Calculated properties

PBEsol ΔSCF on r²SCAN+rVV10 geometries run on bare a-InGaZnO4, O atom (bonded to H and C; donating an H bond to O) of intact adsorbed HCOOH, surface coverage 0.86 nm⁻² (remark: its lab check passed, but had no case like this; one small patch, and a learned potential made the glass; at best metastable, as a reacted form is lower) finished: O 1s core-electron binding energy (CEBE) from the adsorbate-free substrate's vacuum level on a scale anchored to one measured line = 539.70 eV, binding energy offset of the oxygen 1s photoemission peak from the substrate's own peak = 3.61 eV
ωB97X-D3(BJ) run on gaseous GeF4(PMe3), name: tetrafluoro(trimethylphosphine)germanium finished: shortest central atom–ligand distance d(Ge–F) = 1.731 Å, longest Ge–F distance from the central atom to a ligand = 1.757 Å, Ge–P distance = 2.395 Å, minimum F-Ge-F angle = 95 °, maximum bond angle θ(F-Ge-F) = 119 °, smallest angle subtended at germanium by its fluorine and phosphorus neighbours = 85 °
B2GP-PLYP-D3(BJ)//ωB97X-D3(BJ) run on gaseous SnCl4, name: tin tetrachloride (remark: not checked against measurements) finished: VIE = 12.06 eV, adiabatic ionization energy = 11.24 eV, EA_vert = 1.36 eV, AEA = 2.46 eV, VDE (anion) = 3.69 eV
HSE06 (partly with r²SCAN force constants) + T-matrix and Boltzmann transport run on zinc-blende Ge0.5Si0.5 (No. 216), silicon-site phosphorus, ordered host, 1×10²⁰ defects per cm³ in charge state +1, excluding free-carrier scattering (remark: the same calculation in r2SCAN missed its lab check on dopants that give free carriers; the real, disordered material conducts heat much less well) finished: average defect scattering rate of 0.5 THz phonons from mass contrast alone = 1.5e-05 ns⁻¹, average defect scattering rate of 1 THz phonons from mass contrast alone = 0.00025 ns⁻¹, average defect scattering rate of 1.5 THz phonons from mass contrast alone = 0.0015 ns⁻¹, average defect scattering rate of 2 THz phonons from mass contrast alone = 0.0060 ns⁻¹, average defect scattering rate of 3 THz phonons from mass contrast alone = 0.077 ns⁻¹, average defect scattering rate of 4 THz phonons from mass contrast alone = 0.081 ns⁻¹
r²SCAN on HSE06 geometries run on beta-Si3N4 (P63/m), As on Si's site, charge -2, spin 1/2, about C1 symmetry, nucleus: N with 2 Si at 1.71 Å and 1 As at 1.91 Å, 1.91 Å from the atom with the most spin (remark: this charge is never the stable one; in a test radical the isotropic part was over 25% off the all-electron value) finished: a_iso(¹⁴N) = 3.71 MHz, nitrogen-14 anisotropic hyperfine parameter (A∥ − a)/2 = 2.65 MHz
r2SCAN run on non-crystalline In–Ga–Zn oxide with [In]:[Ga]:[Zn] = 1:3:2, O atom (bonded to 1 Ga and 2 Zn at 1.84 to 1.95 Å), defect-free quenched configuration #5 (remark: such values missed their lab check; a learned potential made the glass) finished: ¹⁷O C_Q = 3.81 MHz, η (EFG) = 0.60
ωB97M-V//ωB97X-D3(BJ) run on gaseous MoPhCl4, name: tetrachloro(phenyl)molybdenum (remark: not checked against measurements) finished: AEA = 3.93 eV
r²SCAN+rVV10 run on hydroxylated α-cristobalite SiO2(101) with 4.9 single silanols per nm², reaction O-Hf(NEt2)3* → O-HfH(NEt2)2* + EtN=CHMe (β-hydride elimination; following O-H* + Hf(NEt2)4 → O-Hf(NEt2)3* + HNEt2; the grafted Hf is bonded to one O and one OH of the surface), in-plane supercell area 1.63 nm² (remark: not checked against measurements) finished: best-site reaction energy, products separated = 2.16 eV
r²SCAN+rVV10+SOC run on Al_Se point defect in suspended monolayer 2H-MoSe2 (remark: such values missed their lab check) finished: (0/+) charge transition level above the VBM = -0.09 eV, (0/+) charge transition level below the CBM = 1.55 eV, position of the +1/0 defect transition level relative to E_vac = -5.57 eV, (-/0) charge transition level above the VBM = 0.79 eV, (-/0) charge transition level below the CBM = 0.68 eV, position of the 0/-1 defect transition level relative to E_vac = -4.69 eV
HSE06-D3(BJ)//r²SCAN+rVV10 run on clean Si(001)-2×1, strained by +3.0% in its plane, reaction SiH2Cl2(g) → SiH2Cl* + Cl* (dissociative adsorption; the two halves go to facing atoms of two dimer rows) at whichever two nearby dimer atoms give the lowest path (bare Si and bare Si), 2.51 nm² cell (remark: r2SCAN+rVV10 missed its lab check on barriers; a bare dimer is flat rather than buckled in some state; a barrierless path may exist; its electronic state is in doubt; on this stretched face a flat dimer may be lower) finished: E_TS relative to separated reactants = -0.56 eV, activation energy of the reverse reaction starting from an intermediate = 1.79 eV
r2SCAN run on Si4O5N2/Si(001), Si dangling bond (backed by three Si, a model of the Pb1 centre) with B in place of the Si near the interface, 1.1 Å deep in Si, measured from interface 2 (remark: one site in one model; not checked against measurements) finished: passivation reaction energy (negative if exothermic) exchanging atoms with α-rhombohedral B and Si (Fermi level at mid-gap of Si) = 0.12 eV
r²SCAN with HSE06 band edges run on anosovite-type tantalum(V) nitride, nitrogen-site chlorine, 8f site, CN = 3 (Ta), mean bond length 2.01 Å, with elemental-phase reservoirs (remark: not converged with the cell's size; not checked against measurements) finished: defect formation energy with E_F halfway between the VBM and CBM = -0.37 eV, lowest-formation-energy charge state at midgap = 2 e
HSE06 run on wurtzite gallium nitride (No. 186), gallium-site zinc (remark: a further charge may be stable; not checked against measurements) finished: max. stable charge state q = 0.00 e, lower end of the stable charge-state range = -1 e
RPBE//rev-vdW-DF2 run on atomic H adsorbed on Si-terminated C49-TiSi2(021) (axes a < c < b) (remark: the same calculation in rev-vdW-DF2 missed its lab check) finished: formation energy E_f with respect to gaseous H2 = -0.28 eV
r2SCAN run on interstitial hydrogen in amorphous indium gallium zinc oxide (In:Ga:Zn = 1:2:1), OH species in charge state -1, O–Ga bond length 1.88 Å, O–In bond length 2.31 Å, nonbonded H···O 1.72 Å to the next O (remark: a learned potential made the glass; this method's wavenumbers just missed their lab check) finished: harmonic ν(O-H) = 3317 cm⁻¹, bond length d(O-H) = 0.983 Å, q_Bader(H) = 0.61 e
rev-vdW-DF2 run on Ga in place of one Si atom in the top plane of the Si-terminated tetragonal MoSi2(112) surface (remark: this method missed its lab check on pure metals) finished: E_subst for Ga replacing Si, with μ(Ga) = E(GaH3, gas) − (3/2)E(H2, gas) and μ(Si) = E(solid Si) per atom = -1.79 eV, segregation energy relative to the equivalent site 4.4 Å below the surface (negative if this site is favored) = -0.91 eV
r²SCAN-D4//ωB97X-D3(BJ) run on gas-phase dissociative ionization e⁻ + GaMe(SH) → GaMe + SH⁺ + 2 e⁻ (remark: not checked against measurements) finished: thermochemical onset at 0 K = 12.61 eV
a collision-limit estimate on r²SCAN-D4//PBE0-D3(BJ) with Lindemann falloff run on the gas-phase reaction AlH(CH3)F → Al(CH3)F + H (remark: not checked against measurements) finished: lg(k_upper / s⁻¹) at 300 °C, 100 Pa of N2 = -14.5
PBE0-D3(BJ)//ωB97X-D3(BJ) run on the gas-phase dissociation SiF3(NMe2) → SiF3 + NMe2 (remark: not checked against measurements) finished: bond dissociation energy D_0 = 4.31 eV
r²SCAN+rVV10 run on orthorhombic Pca2_1 ZrO2 doped with Ge on 6.25% of the cation sites, with uncompensated vacancies on 1.56% of the O sites, fully relaxed, single Zr30Ge2O63 SQS (remark: not checked against measurements) finished: mean static k value at fixed strain = 26.4, average ion-clamped dielectric constant ε_∞ = 5.07, static dielectric constant along the long a axis at fixed strain = 23.1, κ along b (static, fixed strain) = 27.1, static relative permittivity ε_r along the polar c-axis at constant strain = 28.9
r²SCAN-D4//ωB97X-D3(BJ) run on gas-phase dissociative ionization e⁻ + InH2(OiPr) → InH(OiPr)⁺ + H + 2 e⁻ (remark: not checked against measurements) finished: thermochemical onset at 0 K = 9.56 eV
ωB97X-D3(BJ) run on gaseous InMe(OiPr)⁻, singlet, anion of: isopropoxo(methyl)indium finished: central atom–ligand distance d(In–C) = 2.294 Å, In–O distance = 2.136 Å, C–In–O angle = 96 °
rev-vdW-DF2 run on CHOH* → CH* + OH* on W(110) (remark: not checked against measurements) finished: reaction energy with each species adsorbed separately = -2.23 eV
ωB97M-V//ωB97X-D3(BJ) run on gas-phase dissociation ZnMeI⁺ → ZnI + CH3⁺ (remark: not checked against measurements) finished: ΔE_diss(0 K) = 3.55 eV